Calculations on a top Al atom (originally bonded to 5 F) carrying 2 dmae (the surface has 2 F fewer; dmae = 2-dimethylaminoethoxide) on surface site with coordination number 5 on α-AlF3(01-12) (surface unit cell of 1.92 nm²) with r2SCAN+rVV10 (remark: a state may be metastable) yield a Bader charge of the Al atom of 2.63 e, a total Bader charge of the ligands of -1.57 e, an outward displacement of the Al atom of 0.06 Å, a length of the Al atom's shortest bond to the surface of 1.73 Å and a number of the Al atom's remaining bonds to the surface of 3.